Relaxed structures from a DFT study of the reaction N-AlMe(OiPr)* + N2H4 → N-Al(OiPr)(NHNH2)* + CH4 (co-reactant's ligand exchange; following N-H* + AlMe2(OiPr) → N-AlMe(OiPr)* + CH4; the grafted Al is bonded to one N and one NH2 of the surface) on AlN(10-10), with one NH2 on each top Al and one H on each top N

They can include metastable forms and reference structures, such as a clean host or a free molecule. Learned potentials proposed many of the starting structures, and made any amorphous part.

A slab (Al49C4H45N60O), relaxed in r2SCAN+rVV10 with the first 72 atoms held:
159
Lattice="10.556 0 0 -4.6852 8.7729 0 0 0 30" pbc="T T F"
H 1.182 0.505 6
H 3.92 1.971 6
H 6.657 3.428 6
H -1.161 4.895 6
H 1.577 6.352 6
H 4.315 7.818 6
H 2.739 0.37 6.476
H 5.477 1.83 6.475
H 8.215 3.294 6.476
H 0.396 4.754 6.476
H 3.135 6.218 6.476
H 5.872 7.679 6.476
N 1.778 0.233 6.77
N 4.515 1.695 6.77
N 7.253 3.157 6.771
N -0.566 4.62 6.77
N 2.173 6.081 6.771
N 4.91 7.544 6.77
H 8.093 1.277 7.665
H 0.274 2.738 7.665
H 3.012 4.201 7.665
H 5.75 5.662 7.665
H -2.068 7.125 7.665
H 0.67 8.586 7.665
Al 1.391 0.721 8.49
Al 4.128 2.183 8.49
Al 6.866 3.645 8.49
Al -0.952 5.107 8.49
Al 1.786 6.569 8.49
Al 4.524 8.032 8.49
N 8.298 0.921 8.608
N 0.48 2.384 8.607
N 3.218 3.846 8.607
N 5.956 5.308 8.607
N -1.863 6.77 8.607
N 0.875 8.232 8.607
N 3.023 0.95 9.423
N 5.761 2.412 9.423
N -2.057 3.875 9.423
N 0.681 5.337 9.423
N 3.419 6.799 9.423
N -4.4 8.261 9.423
Al 6.633 0.752 9.457
Al 9.371 2.214 9.457
Al 1.553 3.676 9.457
Al 4.291 5.138 9.457
Al 7.028 6.6 9.457
Al -0.79 8.063 9.457
Al 0.003 0.001 11.213
N 6.924 0.212 11.232
Al 2.741 1.463 11.213
N -0.894 1.674 11.232
Al 5.479 2.925 11.213
N 1.844 3.136 11.232
Al -2.339 4.387 11.213
N 4.581 4.598 11.232
Al 0.398 5.849 11.213
N -3.237 6.06 11.232
Al 3.136 7.311 11.213
N -0.499 7.523 11.232
Al 5.278 0.001 12.131
N 1.648 0.214 12.116
Al 8.016 1.463 12.131
N 4.386 1.676 12.116
Al 0.198 2.925 12.131
N 7.124 3.138 12.116
Al 2.936 4.387 12.131
N -0.694 4.6 12.116
Al 5.673 5.849 12.131
N 2.043 6.062 12.116
Al -2.145 7.311 12.131
N 4.781 7.524 12.116
Al 1.378 0.736 13.91
N 8.293 0.945 13.922
Al 4.108 2.193 13.912
N 0.477 2.406 13.917
Al 6.841 3.654 13.91
N 3.214 3.866 13.92
Al -0.975 5.117 13.907
N 5.952 5.329 13.916
Al 1.765 6.579 13.902
N -1.866 6.794 13.921
Al 4.505 8.045 13.904
N 0.869 8.254 13.92
Al 6.642 0.735 14.819
N 3.019 0.949 14.827
Al -1.169 2.199 14.818
N 5.748 2.406 14.819
Al 1.569 3.649 14.819
N 8.485 3.867 14.804
Al 4.312 5.113 14.816
N 0.676 5.328 14.799
Al -3.515 6.58 14.816
N 3.413 6.788 14.795
Al -0.776 8.047 14.823
N -4.4 8.257 14.797
Al -0.002 0.033 16.566
N 6.915 0.221 16.606
Al 2.776 1.481 16.627
N -0.875 1.687 16.606
Al 5.453 2.911 16.616
N 1.855 3.125 16.611
Al 8.19 4.408 16.584
N 4.592 4.591 16.608
Al 0.381 5.879 16.57
N 7.3 6.061 16.605
Al 3.114 7.342 16.561
N -0.502 7.538 16.614
N 1.662 0.185 17.442
N 7.137 3.112 17.436
N -0.687 4.583 17.396
N 2.058 6.036 17.409
N 4.781 7.533 17.386
Al 5.285 0.003 17.55
Al 8.043 1.437 17.523
Al 0.21 2.934 17.533
Al 2.946 4.381 17.48
Al 5.654 5.866 17.531
Al -2.131 7.263 17.533
N 4.39 1.682 17.575
H -0.912 4.995 18.318
H 1.822 6.413 18.34
H 4.545 7.883 18.326
H 1.498 0.448 18.414
H 6.956 3.32 18.426
N 8.39 0.861 19.231
N -1.851 6.604 19.204
N 0.996 8.151 19.226
N 0.465 2.714 19.33
N 3.229 3.857 19.265
N 5.665 5.605 19.326
Al 4.21 2.19 19.416
H 9.276 1.202 19.591
H 1.936 8.314 19.569
H 2.309 3.761 19.703
H 3.771 4.599 19.716
H -2.642 6.252 19.727
H 0.95 1.983 19.83
H 5.91 4.742 19.793
H -1.113 6.885 19.83
H 7.688 1.108 19.917
H -0.187 3.146 19.971
H 5.696 6.376 19.977
H 0.369 8.222 20.013
O 5.769 2.706 20.066
H 2.623 0.202 20.236
C 3.185 1.038 20.664
H 8.249 2.962 20.814
H 2.48 1.636 21.254
H 7.449 4.447 21.341
H 3.858 0.583 21.403
C 6.189 2.689 21.419
C 7.546 3.376 21.537
H 6.302 1.639 21.743
H 5.05 4.412 22.044
H 4.208 2.874 22.299
C 5.179 3.367 22.339
H 7.958 3.251 22.54
H 5.527 3.347 23.374

A slab (Al49C4H49N62O), relaxed in r2SCAN+rVV10 with the first 72 atoms held:
165
Lattice="10.556 0 0 -4.6852 8.7729 0 0 0 32.5" pbc="T T F"
H 1.182 0.505 6
H 3.919 1.971 6
H 6.657 3.428 6
H -1.161 4.895 6
H 1.577 6.352 6
H 4.315 7.818 6
H 2.739 0.37 6.476
H 5.476 1.83 6.475
H 8.215 3.294 6.476
H 0.396 4.754 6.476
H 3.135 6.218 6.476
H 5.872 7.679 6.476
N 1.778 0.233 6.77
N 4.515 1.695 6.77
N 7.253 3.156 6.771
N -0.566 4.62 6.77
N 2.173 6.081 6.771
N 4.91 7.544 6.77
H 8.093 1.277 7.665
H 0.274 2.738 7.665
H 3.012 4.201 7.665
H 5.75 5.662 7.665
H -2.068 7.125 7.665
H 0.67 8.586 7.665
Al 1.391 0.721 8.49
Al 4.128 2.183 8.49
Al 6.866 3.645 8.49
Al -0.952 5.107 8.49
Al 1.786 6.569 8.49
Al 4.524 8.031 8.49
N 8.298 0.921 8.607
N 0.48 2.384 8.607
N 3.218 3.846 8.607
N 5.956 5.308 8.607
N -1.863 6.77 8.607
N 0.875 8.232 8.607
N 3.023 0.95 9.423
N 5.761 2.412 9.423
N -2.057 3.875 9.423
N 0.681 5.337 9.423
N 3.418 6.799 9.423
N -4.4 8.261 9.423
Al 6.633 0.752 9.457
Al 9.371 2.214 9.457
Al 1.553 3.676 9.457
Al 4.29 5.138 9.457
Al 7.028 6.6 9.457
Al -0.79 8.062 9.457
Al 0.003 0.001 11.213
N 6.924 0.212 11.232
Al 2.741 1.463 11.213
N -0.894 1.674 11.232
Al 5.479 2.925 11.213
N 1.843 3.136 11.232
Al -2.339 4.387 11.213
N 4.581 4.598 11.232
Al 0.398 5.849 11.213
N -3.237 6.06 11.232
Al 3.136 7.311 11.213
N -0.499 7.522 11.232
Al 5.278 0.001 12.131
N 1.648 0.213 12.116
Al 8.016 1.463 12.131
N 4.386 1.676 12.116
Al 0.198 2.925 12.131
N 7.124 3.138 12.116
Al 2.936 4.387 12.131
N -0.694 4.6 12.116
Al 5.673 5.849 12.131
N 2.043 6.062 12.116
Al -2.145 7.311 12.131
N 4.781 7.524 12.116
Al 1.373 0.734 13.906
N 8.296 0.943 13.919
Al 4.109 2.193 13.908
N 0.475 2.407 13.916
Al 6.844 3.656 13.908
N 3.214 3.867 13.918
Al -0.972 5.117 13.91
N 5.952 5.331 13.917
Al 1.765 6.58 13.906
N -1.867 6.79 13.92
Al 4.502 8.04 13.907
N 0.87 8.253 13.918
Al 6.648 0.735 14.81
N 3.015 0.943 14.81
Al -1.169 2.196 14.817
N 5.755 2.407 14.807
Al 1.567 3.654 14.816
N -2.066 3.869 14.811
Al 4.309 5.116 14.817
N 0.676 5.332 14.814
Al 7.043 6.576 14.819
N 3.407 6.788 14.81
Al -0.778 8.042 14.814
N -4.402 8.253 14.8
Al -0.006 0.029 16.567
N 6.922 0.207 16.596
Al 2.762 1.501 16.599
N -0.883 1.68 16.604
Al 5.447 2.925 16.6
N 1.838 3.136 16.599
Al 8.191 4.402 16.592
N 4.594 4.603 16.603
Al 0.396 5.866 16.596
N 7.311 6.059 16.613
Al 3.119 7.325 16.591
N -0.496 7.52 16.609
N 1.665 0.197 17.425
N 7.131 3.106 17.433
N -0.693 4.586 17.43
N 4.79 7.528 17.408
Al 5.263 0.04 17.456
Al 8.037 1.43 17.525
N 4.379 1.689 17.487
Al 0.205 2.917 17.541
Al 2.968 4.335 17.509
Al 5.66 5.856 17.542
N 2.065 6.022 17.471
Al -2.133 7.281 17.524
H 4.553 7.887 18.346
H 1.508 0.477 18.394
H 6.944 3.312 18.423
H -0.865 4.937 18.379
H 1.902 6.283 18.453
N 8.35 0.833 19.233
N 3.296 3.685 19.237
N 0.367 2.607 19.319
N 5.756 5.542 19.322
N -1.89 6.737 19.272
N 0.666 8.699 19.31
Al 4.329 1.887 19.438
H -2.696 6.166 19.542
H 9.222 1.245 19.569
H 2.397 3.556 19.7
H 3.837 4.379 19.749
H 0.145 7.928 19.712
H 1.608 8.615 19.677
H 0.909 1.907 19.802
H 5.856 4.637 19.769
H 7.653 1.127 19.906
H 0.189 3.363 19.977
H 5.639 6.269 20.013
H -1.844 7.469 19.972
O 5.78 2.696 20.104
H 2.232 0.468 20.378
H -0.45 5.771 20.443
H 8.322 3.01 20.738
C 3.03 1.113 20.769
N 1.506 5.993 20.799
N 0.262 5.305 21.014
H 2.254 5.371 21.082
H 7.472 4.442 21.331
H 2.515 1.881 21.357
C 6.286 2.637 21.418
H 1.58 6.825 21.381
H 3.575 0.487 21.487
C 7.623 3.371 21.494
H 6.453 1.58 21.703
H -0.033 5.358 21.985
H 5.126 4.293 22.165
H 4.351 2.716 22.407
C 5.304 3.243 22.419
H 8.082 3.237 22.477
H 5.707 3.205 23.434

A slab (Al49C4H49N62O), relaxed in r2SCAN+rVV10 with the first 72 atoms held:
165
Lattice="10.556 0 0 -4.6852 8.7729 0 0 0 32.5" pbc="T T F"
H 1.182 0.505 6
H 3.919 1.971 6
H 6.657 3.428 6
H -1.161 4.895 6
H 1.577 6.352 6
H 4.315 7.818 6
H 2.739 0.37 6.476
H 5.476 1.83 6.475
H 8.215 3.294 6.476
H 0.396 4.754 6.476
H 3.135 6.218 6.476
H 5.872 7.679 6.476
N 1.778 0.233 6.77
N 4.515 1.695 6.77
N 7.253 3.156 6.771
N -0.566 4.62 6.77
N 2.173 6.081 6.771
N 4.91 7.544 6.77
H 8.093 1.277 7.665
H 0.274 2.738 7.665
H 3.012 4.201 7.665
H 5.75 5.662 7.665
H -2.068 7.125 7.665
H 0.67 8.586 7.665
Al 1.391 0.721 8.49
Al 4.128 2.183 8.49
Al 6.866 3.645 8.49
Al -0.952 5.107 8.49
Al 1.786 6.569 8.49
Al 4.524 8.031 8.49
N 8.298 0.921 8.607
N 0.48 2.384 8.607
N 3.218 3.846 8.607
N 5.956 5.308 8.607
N -1.863 6.77 8.607
N 0.875 8.232 8.607
N 3.023 0.95 9.423
N 5.761 2.412 9.423
N -2.057 3.875 9.423
N 0.681 5.337 9.423
N 3.418 6.799 9.423
N -4.4 8.261 9.423
Al 6.633 0.752 9.457
Al 9.371 2.214 9.457
Al 1.553 3.676 9.457
Al 4.29 5.138 9.457
Al 7.028 6.6 9.457
Al -0.79 8.062 9.457
Al 0.003 0.001 11.213
N 6.924 0.212 11.232
Al 2.741 1.463 11.213
N -0.894 1.674 11.232
Al 5.479 2.925 11.213
N 1.843 3.136 11.232
Al -2.339 4.387 11.213
N 4.581 4.598 11.232
Al 0.398 5.849 11.213
N -3.237 6.06 11.232
Al 3.136 7.311 11.213
N -0.499 7.522 11.232
Al 5.278 0.001 12.131
N 1.648 0.213 12.116
Al 8.016 1.463 12.131
N 4.386 1.676 12.116
Al 0.198 2.925 12.131
N 7.124 3.138 12.116
Al 2.936 4.387 12.131
N -0.694 4.6 12.116
Al 5.673 5.849 12.131
N 2.043 6.062 12.116
Al -2.145 7.311 12.131
N 4.781 7.524 12.116
Al 1.373 0.734 13.907
N 8.297 0.944 13.919
Al 4.108 2.191 13.909
N 0.475 2.406 13.917
Al 6.843 3.656 13.906
N 3.213 3.866 13.921
Al -0.971 5.117 13.911
N 5.952 5.332 13.917
Al 1.766 6.579 13.905
N -1.868 6.79 13.921
Al 4.504 8.042 13.906
N 0.87 8.253 13.918
Al 6.647 0.735 14.81
N 3.014 0.941 14.81
Al -1.169 2.197 14.819
N 5.755 2.407 14.804
Al 1.566 3.652 14.819
N 8.487 3.867 14.805
Al 4.31 5.115 14.817
N 0.678 5.332 14.81
Al -3.514 6.579 14.821
N 3.413 6.789 14.801
Al -0.778 8.041 14.817
N -4.404 8.255 14.806
Al 0 0.032 16.576
N 6.924 0.207 16.597
Al 2.765 1.492 16.601
N -0.879 1.682 16.61
Al 5.444 2.922 16.596
N 1.836 3.127 16.606
Al 8.186 4.406 16.581
N 4.596 4.602 16.605
Al 0.396 5.867 16.595
N 7.305 6.064 16.615
Al 3.115 7.321 16.577
N -0.497 7.52 16.611
N 1.669 0.189 17.438
N 7.129 3.106 17.428
N -0.701 4.585 17.403
N 2.068 6.017 17.444
N 4.783 7.532 17.415
Al 5.258 0.034 17.463
Al 8.038 1.433 17.515
N 4.382 1.689 17.477
Al 0.204 2.938 17.539
Al 2.965 4.333 17.505
Al 5.659 5.853 17.539
Al -2.128 7.271 17.539
H -0.885 4.988 18.336
H 1.517 0.475 18.407
H 6.95 3.332 18.413
H 2.037 6.319 18.437
H 4.548 7.833 18.367
N 3.314 3.683 19.225
N -1.845 6.631 19.227
N 8.279 0.926 19.273
N 0.429 2.753 19.344
N 5.697 5.544 19.336
N 0.682 8.764 19.316
Al 4.314 1.866 19.438
H 6.337 0.123 19.593
H 9.223 1.087 19.609
H -2.611 6.09 19.611
H 2.438 3.627 19.742
H 3.921 4.357 19.689
H 0.982 2.072 19.846
H 5.908 4.644 19.759
H 7.676 1.474 19.883
H -0.346 3.017 19.939
H 0.367 7.972 19.868
H 5.946 6.286 19.977
H -1.428 7.15 19.985
O 5.766 2.678 20.155
H 2.312 0.317 20.338
N 2.618 6.605 20.344
H 2.815 7.586 20.519
H 1.066 5.396 20.631
H 3.454 6.074 20.576
C 2.998 1.074 20.737
N 1.462 6.21 21.093
H 2.382 1.799 21.282
H 8.187 2.667 21.367
H 7.481 4.288 21.408
H 3.577 0.538 21.501
C 6.014 2.705 21.547
C 7.404 3.277 21.819
H 5.98 1.675 21.946
H 5.015 4.576 21.97
H 1.707 5.931 22.039
H 3.963 3.153 22.11
C 4.968 3.532 22.295
H 7.598 3.33 22.892
H 5.15 3.505 23.372

A slab (Al49C4H49N62O), relaxed in r2SCAN+rVV10 with the first 72 atoms held:
165
Lattice="10.556 0 0 -4.6852 8.7729 0 0 0 32.5" pbc="T T F"
H 1.182 0.505 6
H 3.919 1.971 6
H 6.657 3.428 6
H -1.161 4.895 6
H 1.577 6.352 6
H 4.315 7.818 6
H 2.739 0.37 6.476
H 5.476 1.83 6.475
H 8.215 3.294 6.476
H 0.396 4.754 6.476
H 3.135 6.218 6.476
H 5.872 7.679 6.476
N 1.778 0.233 6.77
N 4.515 1.695 6.77
N 7.253 3.156 6.771
N -0.566 4.62 6.77
N 2.173 6.081 6.771
N 4.91 7.544 6.77
H 8.093 1.277 7.665
H 0.274 2.738 7.665
H 3.012 4.201 7.665
H 5.75 5.662 7.665
H -2.068 7.125 7.665
H 0.67 8.586 7.665
Al 1.391 0.721 8.49
Al 4.128 2.183 8.49
Al 6.866 3.645 8.49
Al -0.952 5.107 8.49
Al 1.786 6.569 8.49
Al 4.524 8.031 8.49
N 8.298 0.921 8.607
N 0.48 2.384 8.607
N 3.218 3.846 8.607
N 5.956 5.308 8.607
N -1.863 6.77 8.607
N 0.875 8.232 8.607
N 3.023 0.95 9.423
N 5.761 2.412 9.423
N -2.057 3.875 9.423
N 0.681 5.337 9.423
N 3.418 6.799 9.423
N -4.4 8.261 9.423
Al 6.633 0.752 9.457
Al 9.371 2.214 9.457
Al 1.553 3.676 9.457
Al 4.29 5.138 9.457
Al 7.028 6.6 9.457
Al -0.79 8.062 9.457
Al 0.003 0.001 11.213
N 6.924 0.212 11.232
Al 2.741 1.463 11.213
N -0.894 1.674 11.232
Al 5.479 2.925 11.213
N 1.843 3.136 11.232
Al -2.339 4.387 11.213
N 4.581 4.598 11.232
Al 0.398 5.849 11.213
N -3.237 6.06 11.232
Al 3.136 7.311 11.213
N -0.499 7.522 11.232
Al 5.278 0.001 12.131
N 1.648 0.213 12.116
Al 8.016 1.463 12.131
N 4.386 1.676 12.116
Al 0.198 2.925 12.131
N 7.124 3.138 12.116
Al 2.936 4.387 12.131
N -0.694 4.6 12.116
Al 5.673 5.849 12.131
N 2.043 6.062 12.116
Al -2.145 7.311 12.131
N 4.781 7.524 12.116
Al 1.378 0.735 13.91
N 8.292 0.944 13.92
Al 4.108 2.192 13.912
N 0.476 2.405 13.915
Al 6.841 3.653 13.91
N 3.215 3.866 13.918
Al -0.975 5.117 13.907
N 5.953 5.329 13.916
Al 1.764 6.579 13.902
N -1.865 6.793 13.921
Al 4.504 8.043 13.904
N 0.869 8.254 13.918
Al 6.642 0.735 14.818
N 3.02 0.948 14.828
Al -1.17 2.198 14.816
N 5.747 2.406 14.819
Al 1.569 3.649 14.814
N 8.485 3.868 14.805
Al 4.313 5.112 14.817
N 0.675 5.328 14.8
Al -3.512 6.578 14.817
N 3.412 6.786 14.795
Al -0.775 8.046 14.823
N -4.4 8.254 14.796
Al -0.004 0.034 16.563
N 6.913 0.218 16.604
Al 2.775 1.481 16.629
N -0.878 1.685 16.599
Al 5.453 2.91 16.618
N 1.856 3.125 16.6
Al 8.195 4.401 16.588
N 4.593 4.593 16.612
Al 0.377 5.876 16.572
N 7.308 6.058 16.608
Al 3.114 7.341 16.561
N -0.502 7.537 16.614
N 1.658 0.184 17.441
N 7.138 3.108 17.436
N -0.683 4.576 17.406
N 2.055 6.036 17.409
N 4.78 7.531 17.386
Al 5.281 0.006 17.546
Al 8.044 1.432 17.527
Al 0.216 2.923 17.533
Al 2.938 4.374 17.479
Al 5.661 5.868 17.525
Al -2.131 7.268 17.535
N 4.388 1.684 17.581
H -0.902 4.986 18.33
H 1.835 6.388 18.35
H 4.548 7.89 18.325
H 1.471 0.453 18.408
H 6.953 3.303 18.429
N 8.399 0.85 19.232
N -1.81 6.627 19.212
N 0.987 8.158 19.241
N 0.434 2.558 19.304
N 3.315 3.912 19.256
N 5.677 5.637 19.338
Al 4.21 2.218 19.422
H 4.033 4.605 19.53
H 1.951 8.354 19.504
H 9.293 1.219 19.561
H 1.223 2.085 19.719
H 6.044 4.82 19.809
H -2.584 6.314 19.782
H -1.098 7.026 19.805
H 7.709 1.132 19.918
H 2.514 4.073 19.875
H 5.798 6.448 19.932
O 5.797 2.68 20.05
H 0.143 3.262 19.971
H 0.413 8.462 20.018
H 2.587 0.253 20.254
H 0.961 6.209 20.413
C 3.187 1.065 20.675
H 8.286 2.991 20.791
H 3.405 6.141 20.75
N 1.507 5.589 21.015
H 2.512 1.676 21.287
H 7.463 4.458 21.345
H 3.857 0.585 21.401
C 6.222 2.683 21.404
C 7.574 3.384 21.518
N 2.695 6.264 21.467
H 2.532 7.267 21.526
H 6.35 1.636 21.736
H 0.956 5.378 21.838
H 5.049 4.394 22.022
H 4.245 2.847 22.301
C 5.208 3.355 22.323
H 7.989 3.252 22.519
H 5.566 3.354 23.355

A slab (Al49C4H49N62O), relaxed in r2SCAN+rVV10 with the first 72 atoms held:
165
Lattice="10.556 0 0 -4.6852 8.7729 0 0 0 32.5" pbc="T T F"
H 1.182 0.505 6
H 3.92 1.971 6
H 6.657 3.428 6
H -1.161 4.895 6
H 1.577 6.352 6
H 4.315 7.818 6
H 2.739 0.37 6.476
H 5.476 1.83 6.475
H 8.215 3.294 6.476
H 0.396 4.754 6.476
H 3.135 6.218 6.476
H 5.872 7.679 6.476
N 1.778 0.233 6.77
N 4.515 1.695 6.77
N 7.253 3.156 6.77
N -0.566 4.62 6.77
N 2.173 6.081 6.771
N 4.91 7.544 6.77
H 8.093 1.277 7.665
H 0.274 2.738 7.665
H 3.012 4.201 7.665
H 5.75 5.662 7.665
H -2.068 7.125 7.665
H 0.67 8.586 7.665
Al 1.391 0.721 8.49
Al 4.128 2.183 8.49
Al 6.866 3.645 8.49
Al -0.952 5.107 8.49
Al 1.786 6.569 8.49
Al 4.524 8.031 8.49
N 8.298 0.921 8.608
N 0.48 2.384 8.607
N 3.218 3.846 8.607
N 5.956 5.308 8.607
N -1.863 6.77 8.607
N 0.875 8.232 8.607
N 3.023 0.95 9.423
N 5.761 2.412 9.423
N -2.057 3.875 9.423
N 0.681 5.337 9.423
N 3.418 6.799 9.423
N -4.4 8.261 9.423
Al 6.633 0.752 9.457
Al 9.371 2.214 9.457
Al 1.553 3.676 9.457
Al 4.29 5.138 9.457
Al 7.028 6.6 9.457
Al -0.79 8.062 9.457
Al 0.003 0.001 11.213
N 6.924 0.212 11.232
Al 2.741 1.463 11.213
N -0.894 1.674 11.232
Al 5.479 2.925 11.213
N 1.844 3.136 11.232
Al -2.339 4.387 11.213
N 4.581 4.598 11.232
Al 0.398 5.849 11.213
N -3.237 6.06 11.232
Al 3.136 7.311 11.213
N -0.499 7.522 11.232
Al 5.278 0.001 12.131
N 1.648 0.214 12.116
Al 8.016 1.463 12.131
N 4.386 1.676 12.116
Al 0.198 2.925 12.131
N 7.124 3.138 12.116
Al 2.936 4.387 12.131
N -0.694 4.6 12.116
Al 5.673 5.849 12.131
N 2.043 6.062 12.116
Al -2.145 7.311 12.131
N 4.781 7.524 12.116
Al 1.378 0.735 13.911
N 8.292 0.944 13.921
Al 4.108 2.193 13.913
N 0.477 2.405 13.917
Al 6.841 3.653 13.91
N 3.213 3.866 13.919
Al -0.973 5.117 13.907
N 5.952 5.329 13.914
Al 1.765 6.579 13.902
N -1.865 6.794 13.92
Al 4.505 8.044 13.904
N 0.869 8.253 13.918
Al 6.641 0.733 14.818
N 3.019 0.949 14.829
Al -1.169 2.197 14.815
N 5.748 2.405 14.82
Al 1.569 3.648 14.82
N 8.486 3.865 14.803
Al 4.312 5.114 14.814
N 0.677 5.328 14.801
Al -3.513 6.579 14.815
N 3.413 6.789 14.797
Al -0.776 8.046 14.824
N -4.401 8.256 14.799
Al 0.002 0.027 16.569
N 6.913 0.218 16.605
Al 2.776 1.482 16.63
N -0.877 1.679 16.603
Al 5.45 2.914 16.618
N 1.851 3.125 16.613
Al 8.193 4.411 16.58
N 4.592 4.593 16.6
Al 0.383 5.877 16.574
N 7.304 6.062 16.599
Al 3.114 7.339 16.565
N -0.5 7.536 16.612
N 1.663 0.184 17.445
N 7.137 3.115 17.433
N -0.686 4.582 17.397
N 2.06 6.037 17.415
N 4.781 7.528 17.397
Al 5.279 0.001 17.547
Al 8.038 1.438 17.509
Al 0.203 2.931 17.53
Al 2.953 4.382 17.481
Al 5.665 5.855 17.537
Al -2.128 7.259 17.538
N 4.39 1.684 17.579
H -0.922 5.002 18.316
H 4.565 7.868 18.342
H 1.507 0.437 18.422
H 6.971 3.335 18.422
H 1.841 6.4 18.354
N 8.332 0.9 19.248
N -1.84 6.589 19.202
N 0.97 8.154 19.241
N 0.417 2.693 19.335
N 3.165 3.816 19.256
N 5.818 5.577 19.313
Al 4.197 2.196 19.423
H 9.213 1.278 19.589
H 2.205 3.592 19.561
H 1.88 8.45 19.583
H 5.852 4.651 19.722
H -2.671 6.274 19.694
H 3.475 4.601 19.838
H -1.136 6.909 19.847
H 7.614 1.291 19.853
H 0.82 1.924 19.851
H -0.21 3.189 19.957
H 5.401 6.204 19.99
H 0.308 8.322 19.988
O 5.763 2.663 20.102
H 2.606 0.195 20.251
H 3.772 7.925 20.609
C 3.167 1.037 20.669
H 1.886 6.525 20.879
N 2.838 6.233 21.103
H 2.453 1.643 21.24
H 8.223 2.739 21.16
H 7.492 4.347 21.262
H 3.826 0.594 21.428
C 6.073 2.737 21.487
N 3.668 7.357 21.452
C 7.464 3.334 21.67
H 6.073 1.714 21.903
H 5.054 4.598 21.903
H 2.803 5.627 21.915
H 4.045 3.156 22.148
H 3.195 7.959 22.125
C 5.05 3.565 22.26
H 7.724 3.381 22.73
H 5.293 3.575 23.325

A slab (Al49C4H45N60O), relaxed in r2SCAN+rVV10 with the first 72 atoms held:
159
Lattice="10.556 0 0 -4.6852 8.7729 0 0 0 32.5" pbc="T T F"
H 1.182 0.505 6
H 3.92 1.971 6
H 6.657 3.428 6
H -1.161 4.895 6
H 1.577 6.352 6
H 4.315 7.818 6
H 2.739 0.37 6.476
H 5.476 1.83 6.475
H 8.215 3.294 6.476
H 0.396 4.754 6.476
H 3.135 6.218 6.476
H 5.872 7.679 6.476
N 1.778 0.233 6.77
N 4.515 1.695 6.77
N 7.253 3.156 6.77
N -0.566 4.62 6.77
N 2.173 6.081 6.771
N 4.91 7.544 6.77
H 8.093 1.277 7.665
H 0.274 2.738 7.665
H 3.012 4.201 7.665
H 5.75 5.662 7.665
H -2.068 7.125 7.665
H 0.67 8.586 7.665
Al 1.391 0.721 8.49
Al 4.128 2.183 8.49
Al 6.866 3.645 8.49
Al -0.952 5.107 8.49
Al 1.786 6.569 8.49
Al 4.524 8.031 8.49
N 8.298 0.921 8.608
N 0.48 2.384 8.607
N 3.218 3.846 8.607
N 5.956 5.308 8.607
N -1.863 6.77 8.607
N 0.875 8.232 8.607
N 3.023 0.95 9.423
N 5.761 2.412 9.423
N -2.057 3.875 9.423
N 0.681 5.337 9.423
N 3.418 6.799 9.423
N -4.4 8.261 9.423
Al 6.633 0.752 9.457
Al 9.371 2.214 9.457
Al 1.553 3.676 9.457
Al 4.29 5.138 9.457
Al 7.028 6.6 9.457
Al -0.79 8.062 9.457
Al 0.003 0.001 11.213
N 6.924 0.212 11.232
Al 2.741 1.463 11.213
N -0.894 1.674 11.232
Al 5.479 2.925 11.213
N 1.844 3.136 11.232
Al -2.339 4.387 11.213
N 4.581 4.598 11.232
Al 0.398 5.849 11.213
N -3.237 6.06 11.232
Al 3.136 7.311 11.213
N -0.499 7.522 11.232
Al 5.278 0.001 12.131
N 1.648 0.214 12.116
Al 8.016 1.463 12.131
N 4.386 1.676 12.116
Al 0.198 2.925 12.131
N 7.124 3.138 12.116
Al 2.936 4.387 12.131
N -0.694 4.6 12.116
Al 5.673 5.849 12.131
N 2.043 6.062 12.116
Al -2.145 7.311 12.131
N 4.781 7.524 12.116
Al 1.377 0.735 13.909
N 8.294 0.945 13.921
Al 4.108 2.193 13.911
N 0.476 2.405 13.917
Al 6.842 3.653 13.911
N 3.213 3.866 13.919
Al -0.975 5.117 13.907
N 5.953 5.329 13.916
Al 1.765 6.579 13.902
N -1.867 6.793 13.921
Al 4.505 8.044 13.904
N 0.869 8.253 13.919
Al 6.643 0.736 14.817
N 3.02 0.948 14.823
Al -1.169 2.198 14.818
N 5.748 2.406 14.817
Al 1.568 3.649 14.819
N 8.486 3.868 14.808
Al 4.312 5.112 14.816
N 0.675 5.327 14.8
Al -3.514 6.578 14.819
N 3.414 6.788 14.794
Al -0.776 8.046 14.822
N -4.401 8.256 14.798
Al -0.004 0.032 16.566
N 6.917 0.222 16.601
Al 2.777 1.483 16.621
N -0.876 1.688 16.607
Al 5.452 2.907 16.617
N 1.851 3.125 16.611
Al 8.19 4.406 16.587
N 4.593 4.587 16.605
Al 0.382 5.878 16.571
N 7.302 6.059 16.61
Al 3.116 7.341 16.562
N -0.506 7.534 16.612
N 1.66 0.192 17.434
N 7.137 3.109 17.437
N -0.691 4.59 17.41
N 2.063 6.029 17.402
N 4.784 7.528 17.39
Al 8.041 1.434 17.522
Al 0.208 2.935 17.537
Al 2.95 4.374 17.482
Al 5.653 5.857 17.534
Al -2.137 7.273 17.534
Al 0.6 8.767 17.54
N 4.391 1.673 17.567
H -0.878 4.993 18.343
H 1.85 6.436 18.325
H 4.541 7.884 18.328
H 1.491 0.46 18.404
H 6.952 3.316 18.426
N 8.374 0.845 19.226
N -1.9 6.639 19.233
N 0.93 8.157 19.221
N 0.446 2.716 19.335
N 3.225 3.828 19.26
N 5.673 5.555 19.321
Al 4.194 2.139 19.418
H 9.245 1.205 19.604
H -2.711 6.121 19.56
H 2.303 3.728 19.693
H 3.764 4.559 19.728
H 1.787 8.318 19.728
H 0.935 1.997 19.846
H 5.86 4.671 19.777
H 0.316 7.568 19.759
H 7.657 1.065 19.907
H -0.205 3.159 19.97
H 5.702 6.309 19.993
H -1.605 7.229 19.998
O 5.746 2.665 20.073
H 2.375 0.355 20.236
C 3.1 1.052 20.667
H 8.236 2.965 20.754
H 3.757 0.441 21.295
H 2.536 1.7 21.348
C 6.204 2.625 21.413
H 7.42 4.415 21.353
C 7.547 3.34 21.511
H 6.346 1.57 21.709
H 5.038 4.305 22.099
H 4.25 2.738 22.362
C 5.206 3.26 22.375
H 7.995 3.193 22.496
H 5.59 3.238 23.398
